Calculated properties

Compound, Symmetry, System, Theory, Calculated Eg [eV], measured
h-boron nitride, "P6_3/mmc, #194", "uniaxial strain ∥ [1-100]: +1.5%, transverse dimensions constant", GFN1-xTB (tight binding), 3.97, "unstrained BN (hexagonal, P63/mmc): band gap 6.4 eV (approximate)"